{"formula": "monoclinic ZnTeO4", "sg": "P2/c", "xc": "hybrid DFT (HSE06)", "lattice thermal conductivity along the most conductive direction at 300 K from the Boltzmann transport equation with HSE06 [W/mK]": 6.02}
{"formula": "Li2MgSi", "sg": "P-43m", "xc": "hybrid DFT (HSE06)", "lattice thermal conductivity along the most conductive direction at 300 K from the Boltzmann transport equation with HSE06 [W/mK]": 3.38, "κL enhancement of the isotopically pure crystal over natural abundance at 300 K in HSE06 [%]": 0.83}